zinc disulfide [Pa-3] by DFT-HSE06 => volume 17.7 Å³ per atom
BaSnO2 [C2/c] by DFT-r2SCAN => computed band gap 2.28 eV
Cu$_4$Na$_2$Sc$_3$Sn$_4$ [R-3m] by r2SCAN+rVV10 => density 5.73 g/cm³, energy above competing phases 67 meV/atom, cohesive energy 3.91 eV/atom, states at Fermi level 0.26 per eV per atom
IrSi$_4$Sr (100) surface [Pmma] by DFT-PBEsol => work function 4.19 eV